Calculated properties

second intermediate in the aqueous cleavage of the Si-N bond of Si(OSi(OH)3)(OH)2-NHSiH3 (a cluster model of nitride with silica on it) by F⁻, 3 further explicit waters, etchant at 1 mol/L, associative path; at this point: adduct
functional: ωB97M-V/SMD//B3LYP-D4
Wiberg index of the scissile Si–N bond to the leaving group: 0.41
charge of the central Si in Knizia's intrinsic atomic orbital scheme: 1.89 e
IAO charge q(N) of the leaving atom: -0.95 e
Wiberg index of the Si–F bond just formed: 0.49

the third intermediate in the aqueous cleavage of the Si-N bond of Si(NH2)3-NH2 (a cluster model of silicon nitride) by water (helped by NH3), 3 further explicit waters, etchant at 1 mol/L, associative path; at this point: adduct
functional: ωB97M-V/SMD//B3LYP-D4
Wiberg index of the scissile Si–N bond to the leaving group: 0.32
charge of the central Si in Knizia's intrinsic atomic orbital scheme: 1.73 e
IAO charge q(N) of the leaving atom: -0.78 e
Wiberg index of the Si–O bond just formed: 0.65

first intermediate in the aqueous cleavage of the Si-N bond of Si(NH2)3-NHSi(OH)3 (a cluster model of silicon nitride) by acid hydrolysis with H3O⁺, 3 further explicit waters, etchant at 1 mol/L, associative path; at this point: adduct
functional: ωB97M-V/SMD//B3LYP-D4
Wiberg index of the scissile Si–N bond to the leaving group: 0.74
charge of the central Si in Knizia's intrinsic atomic orbital scheme: 1.73 e
IAO charge q(N) of the leaving atom: -1.21 e
Wiberg index of the Si–O bond just formed: 0.37

the third intermediate in the aqueous cleavage of the Si-N bond of Si(NH2)3-NHSi(OH)3 (a cluster model of silicon nitride) by OH⁻, 3 further explicit waters, etchant at 1 mol/L, associative path; at this point: adduct
functional: ωB97M-V/SMD//B3LYP-D4
Wiberg index of the scissile Si–N bond to the leaving group: 0.47
charge of the central Si in Knizia's intrinsic atomic orbital scheme: 1.73 e
IAO charge q(N) of the leaving atom: -0.95 e
Wiberg index of the Si–O bond just formed: 0.71

first transition state in the aqueous cleavage of the Si-N bond of Si(NH2)3-NH2 (a cluster model of silicon nitride) by HF with HCl, 3 further explicit waters, etchant at 1 mol/L, its parts already together, associative path; at this point: Si-F forms
functional: ωB97M-V/SMD//B3LYP-D4
Wiberg index of the scissile Si–N bond to the leaving group: 0.86
charge of the central Si in Knizia's intrinsic atomic orbital scheme: 1.79 e
IAO charge q(N) of the leaving atom: -1.05 e
Wiberg bond index of the forming Si–F bond: 0.13

first intermediate in the aqueous cleavage of the Si-N bond of Si(NH2)2-NH in the ring Si(NH2)2NH(SiH2NH)2 (a cluster model of silicon nitride) by water, 3 further explicit waters, in pure water, associative path; at this point: adduct
functional: ωB97M-V/SMD//B3LYP-D4
Wiberg index of the scissile Si–N bond to the leaving group: 0.62
charge of the central Si in Knizia's intrinsic atomic orbital scheme: 1.71 e
IAO charge q(N) of the leaving atom: -1.17 e
Wiberg index of the Si–O bond just formed: 0.65

fifth transition state in the aqueous cleavage of the Si-N bond of Si(NH2)F2-NH2 (a cluster model of silicon nitride) by F⁻, 3 further explicit waters, etchant at 1 mol/L, associative path; at this point: H transfer
functional: ωB97M-V/SMD//B3LYP-D4
Wiberg index of the scissile Si–N bond to the leaving group: 0.42
charge of the central Si in Knizia's intrinsic atomic orbital scheme: 1.90 e
IAO charge q(N) of the leaving atom: -0.75 e

the third intermediate in the aqueous cleavage of the Si-N bond of Si(NH2)F2-NHSiH3 (a cluster model of silicon nitride) by HF, 3 further explicit waters, etchant at 1 mol/L, associative path; at this point: adduct
functional: ωB97M-V/SMD//B3LYP-D4
Wiberg index of the scissile Si–N bond to the leaving group: 0.46
charge of the central Si in Knizia's intrinsic atomic orbital scheme: 1.92 e
IAO charge q(N) of the leaving atom: -0.94 e
Wiberg index of the Si–O bond just formed: 0.58

third transition state in the aqueous cleavage of the Si-N bond of Si(OH)3-NH2 (a cluster model of silicon nitride) by acid hydrolysis with H3O⁺, 4 further explicit waters, etchant at 1 mol/L, associative path; at this point: Si-N breaks
functional: ωB97M-V/SMD//B3LYP-D4
Wiberg index of the scissile Si–N bond to the leaving group: 0.17
charge of the central Si in Knizia's intrinsic atomic orbital scheme: 1.92 e
IAO charge q(N) of the leaving atom: -0.83 e

third transition state in the aqueous cleavage of the Si-N bond of Si(OH)3-NHSiH3 (a cluster model of silicon nitride) by water (helped by acetic acid), 3 further explicit waters, etchant at 1 mol/L, associative path; at this point: Si-N breaks
functional: ωB97M-V/SMD//B3LYP-D4
Wiberg index of the scissile Si–N bond to the leaving group: 0.23
charge of the central Si in Knizia's intrinsic atomic orbital scheme: 1.88 e
IAO charge q(N) of the leaving atom: -0.97 e

first intermediate in the aqueous cleavage of the Si-N bond of SiH-NH at a corner of the cage Si4(NH)6, whose other corners bear H (a cluster model of silicon nitride) by F⁻, 3 further explicit waters, etchant at 1 mol/L, associative path; at this point: adduct
functional: ωB97M-V/SMD//B3LYP-D4
Wiberg index of the scissile Si–N bond to the leaving group: 0.69
charge of the central Si in Knizia's intrinsic atomic orbital scheme: 1.48 e
IAO charge q(N) of the leaving atom: -1.16 e
Wiberg index of the Si–F bond just formed: 0.39

sixth intermediate in the aqueous cleavage of the Si-N bond of Si(NH2)3-NHSiH3 (a cluster model of silicon nitride) by H2SO4, 3 further explicit waters, etchant at 1 mol/L, its parts already together, associative path; at this point: adduct
functional: ωB97M-V/SMD//B3LYP-D4
Wiberg index of the scissile Si–N bond to the leaving group: 0.46
charge of the central Si in Knizia's intrinsic atomic orbital scheme: 1.72 e
IAO charge q(N) of the leaving atom: -0.93 e

fourth transition state in the aqueous cleavage of the Si-N bond of Si(NH2)2F-NHSiH3 (a cluster model of silicon nitride) by water (helped by H2PO4⁻), 3 further explicit waters, etchant at 1 mol/L, associative path; at this point: H transfer
functional: ωB97M-V/SMD//B3LYP-D4
Wiberg index of the scissile Si–N bond to the leaving group: 0.74
charge of the central Si in Knizia's intrinsic atomic orbital scheme: 1.83 e
IAO charge q(N) of the leaving atom: -1.16 e

the transition state in the aqueous cleavage of the Si-N bond of Si(NH2)-NH at a corner of the cage Si4(NH)6, whose other corners bear H (a cluster model of silicon nitride) by HF with H3O⁺, 3 further explicit waters, etchant at 1 mol/L, its parts already together, direct path with no adduct; at this point: Si-F forms, Si-N breaks and 2 H transfers
functional: ωB97M-V/SMD//B3LYP-D4
Wiberg index of the scissile Si–N bond to the leaving group: 0.50
charge of the central Si in Knizia's intrinsic atomic orbital scheme: 1.73 e
IAO charge q(N) of the leaving atom: -0.95 e
Wiberg bond index of the forming Si–F bond: 0.14

second intermediate in the aqueous cleavage of the Si-N bond of Si(NH2)2(OH)-NH2 (a cluster model of silicon nitride) by acid hydrolysis with H3O⁺, 3 further explicit waters, etchant at 1 mol/L, associative path; at this point: adduct
functional: ωB97M-V/SMD//B3LYP-D4
Wiberg index of the scissile Si–N bond to the leaving group: 0.46
charge of the central Si in Knizia's intrinsic atomic orbital scheme: 1.80 e
IAO charge q(N) of the leaving atom: -0.77 e

third intermediate in the aqueous cleavage of the Si-N bond of Si(NH2)(OH)2-NH2 (a cluster model of silicon nitride) by OH⁻, 3 further explicit waters, etchant at 1 mol/L, associative path; at this point: adduct
functional: ωB97M-V/SMD//B3LYP-D4
Wiberg index of the scissile Si–N bond to the leaving group: 0.71
charge of the central Si in Knizia's intrinsic atomic orbital scheme: 1.78 e
IAO charge q(N) of the leaving atom: -1.01 e